DFT results

Calculations on Cu4AgCa2As3 [No. 115] with AM05 yield an electronic density of states near the Fermi level (within about 0.4 eV) of 0.299 states/eV per atom.
Calculations on Mo_Cu in delafossite CuLaO2 [No. 166] (1 out of 8) with DFT-r2SCAN (remark: doubtful: differences from other cells or methods may come from unequal k-meshes, smearings or other settings) yield a largest local spin magnetic moment μ_spin of 2.457 μ_B.
Calculations on MoSeTe [Pnnm] with DFT (LDA) yield a hole effective mass m_h* harmonically averaged over directions of 1.292 m_0.
Calculations on a neutral B vacancy (site 1 of 2) in TiWB2 [Amm2] (28-atom cell, from the pure elements) with DFT-r2SCAN yield an E_form of 3.0 eV.
Calculations on neutral Co_Ir in Co4IrZr [No. 216] (24-atom supercell) with PBEsol+DMFT yield a largest long-lived d-shell local moment in the paramagnetic state of 1.510 μ_B and a largest instantaneous d-electron local moment of 1.832 μ_B.
Calculations on InBiSe3 (010) [No. 62] (6.1 Å slab) with BLYP (remark: doubtful: it includes the strain energy of another functional's geometry) yield a surface energy γ of 0.3 J m-2.
Calculations on neutral Va_Zn (next to 4 Rh and 8 Zn) in Zn5Cu2Rh [No. 12] (32-atom supercell) with DFT-PBEsol yield an electronic density of states near the Fermi level (within about 0.4 eV) of 0.289 states/eV per atom.
With DFT-r2SCAN, we obtain for Bi3Cd2Sr4Sb [No. 8] an average electron effective mass of 0.06 m_0.
With SevenNet-l3i5 (machine-learned potential), we obtain for TlCuF3 [I4/mcm] a C44 of 18.92 GPa, a ν (Hill average) of 0.316, a longitudinal sound velocity v_l (polycrystalline) of 2.782 km/s, a transverse elastic wave velocity in the polycrystal of 1.443 km/s and a Debye temperature (elastic) of 194.9 K.
Calculations on diiron phosphide (Fe2P) [No. 62] with DFT-PBEsol yield a heat of formation of -0.6 eV atom⁻¹. When Fe2P (P-62m) is measured, the formation enthalpy is -160.3 kJ/mol, or -0.5538 eV/atom (298 K, relative to white phosphorus).
Calculations on neutral Va_Hf (site 2 of 2) in NbHf2TiC4 [No. 10] (32-atom supercell) with DFT-PBEsol yield an electronic density of states near the Fermi level (within about 0.4 eV) of 0.260 states/eV per atom.
Calculations on Cu_Fe (site 1 of 2) in Pd5Fe3 [No. 123] (x_Cu = 16.7%) with DFT-r2SCAN yield an electronic density of states near the Fermi level (within about 0.4 eV) of 0.608 states/eV per atom, a near-E_F spin polarization of -53.50 %, a net spin magnetic moment per cell of 18.88 μ_B and a largest local spin magnetic moment μ_spin of 3.443 μ_B.
Calculations on Ni4RhHf [No. 216] with WC yield an electronic density of states near the Fermi level (within about 0.4 eV) of 1.437 states/eV per atom.
Calculations on Ga3NPAs (010) [No. 44] (7.4 Å slab) with DFT (LDA) (remark: doubtful: it includes the strain energy of another functional's geometry) yield a surface energy γ of 0.8 J m-2.
With DFT-r2SCAN, we obtain for neutral Ga_Sb (site 3 of 6) in AlGa5Sb6 [No. 6] (24-atom supercell, referenced to the pure elements) an E_form of 1.5 eV.
With BEEF-vdW, we obtain for the (11-20) surface of InAl2B2As5 [R3m] (3.8 Å film) a VBM depth below vacuum of 5.6 eV.
Calculations on neutral Cu_Ga (5-fold site) in Ga3CuPd4Y2 [No. 115] (40-atom supercell, referenced to the pure elements) with DFT-PBEsol yield an E_form of 1.3 eV.
Calculations on C substituting for Se in rock-salt ScSe [Fm-3m] (1 in 16) with DFT (LDA) yield an electronic density of states near the Fermi level (within about 0.4 eV) of 0.615 states/eV per atom.
Calculations on Ir3HfCa2 (10-10) [No. 194] (9.8 Å slab) with DFT-PBEsol yield a calculated E_g of 0.0 eV.
With DFT-r2SCAN, we obtain for neutral Va_Cu (8-fold site) in Cu6LaSi2 [No. 123] (36-atom supercell) an electronic density of states near the Fermi level (within about 0.4 eV) of 0.346 states/eV per atom.
With SevenNet-l3i5 (machine-learned potential), we obtain for GaCd7Mg [No. 42] an ω_max(Γ) of the simulation cell of 154.1 cm^-1 and a mixing enthalpy with respect to I4/mmm MgCd8 and I4/mmm MgGa8 of 12.91 meV per atom.
With BEEF-vdW, we obtain for InTlAg2S4 [No. 82] a G_VRH of 12.86 GPa, a modulus of elasticity (Hill average) of 35.13 GPa, an ω_max(Γ) of the simulation cell of 278.0 cm^-1, a mixing enthalpy with respect to I-42d AgInS2 and I-42d AgTlS2 of 1.626 meV per atom, a ν (Hill average) of 0.366 and a longitudinal sound velocity v_l (polycrystalline) of 3.432 km/s.
With EAM (force field), we obtain for NiTa (001) [No. 129] (5.8 Å slab) a surface energy γ of 3.0 J m-2.
Calculations on the (100) surface of In3Ga2Te5 [C2/m] (10.9 Å film) with DFT (LDA) (remark: doubtful: it includes the strain energy of another functional's geometry) yield a surface energy γ of 0.5 J m-2.